With r2SCAN meta-GGA, we obtain for CsSnIClBr (Pmmm, no. 47) (3:3 superlattice) (remark: doubtful: the k-mesh, or the interpolation on it, may be too coarse) a density of 4.018 g/cm³, a mean distance to the nearest neighbour of 3.137 Å, a lattice constant c of 17.83 Å, a mean distance from I to its 2 nearest neighbours of 3.051 Å and a mean distance from Cl to its 2 nearest neighbours of 2.860 Å. With DFT (PBE), we obtain for CoRh (P4/mmm) (1 + 1 superlattice) a density of 10.63 g/cm³, a mean distance to the nearest neighbour of 2.599 Å, a lattice constant a of 2.646 Å, a lattice constant c of 3.609 Å, a mean distance from Co to its 12 nearest neighbours of 2.615 Å and a mean distance from Rh to its 12 nearest neighbours of 2.615 Å.